First-principles data

- K2NiF4-type HfO4Sr2: PBE0 formation energy -3.26 eV/atom